Calculated properties

rev-vdW-DF2 predicts that Bi3SbTe6 (Pm) (uniaxial [100] strain of +1.2%) has an E_strain of 0.705 meV/atom and a longitudinal stress in uniaxial tension (+) or compression (−) of 0.552 GPa.
DFT-PBEsol predicts that SnSi6Ge7 (R3m) (-1% uniaxial strain along [0001]) has an E_strain of 1.086 meV/atom and a longitudinal stress in uniaxial tension (+) or compression (−) of -1.456 GPa.
GFN1-xTB (tight binding) predicts that CuPt-ordered InP0.5As0.5 (-1% equibiaxial strain in (0001)) has an E_strain of 1.728 meV/atom and an average in-plane stress (tensile positive) of -1.007 GPa.
PET-OMAD-S (machine-learned potential) predicts that SiC (I-4m2) (+2% equibiaxial strain in (001)) has an E_strain of 5.112 meV/atom and an average in-plane stress (tensile positive) of 3.715 GPa.
DFT-PBEsol predicts that MgCdZn2S4 (P3m1) (+1% biaxial (0001) strain at constant perpendicular cell length) has an E_strain of 1.627 meV/atom and an average in-plane stress (tensile positive) of 1.429 GPa.
EAM (force field) gives Pt5AgCu3Al3 (P2/m) (-3% biaxial strain in the (100) plane, other dimensions held) (remark: doubtful: it relaxed to a cell whose proportions differ from the given one's by over 8%) an E_strain of 33.62 meV/atom and an average in-plane stress (tensile positive) of -13.26 GPa.
MACE-MPA-0 (machine-learned potential) gives WMo (Cmme) (-1% biaxial strain in the (010) plane) an E_strain of 5.431 meV/atom and an average in-plane stress (tensile positive) of -5.611 GPa.
DFT-PBE gives In2GaAl3N6 (Cm) (-3.6% biaxial strain in the (001) plane, other dimensions held) an E_strain of 41.85 meV/atom and an average in-plane stress (tensile positive) of -15.92 GPa.
PW91 predicts that rutile SnO2 (P42/mnm) (-0.75% uniaxial strain along [100]) has an E_strain of 0.279 meV/atom and a longitudinal stress in uniaxial tension (+) or compression (−) of -0.830 GPa.
DFT-PBEsol gives Sr2ZrTiO6 (I4/m) (+1.5% biaxial (100) strain at constant perpendicular cell length) (remark: doubtful) an E_strain of 6.741 meV/atom.
MACE-MPA-0 (machine-learned potential) gives LaPdGa2 (Cmmm) (uniaxial [001] strain of -3%) an E_strain of 3.560 meV/atom and a longitudinal stress in uniaxial tension (+) or compression (−) of -1.643 GPa.
PET-OMat-S (machine-learned potential) predicts that 3R-CaSi2 (R-3m) (+1.2% equibiaxial strain in (0001)) has an E_strain of 3.118 meV/atom and an average in-plane stress (tensile positive) of 1.774 GPa.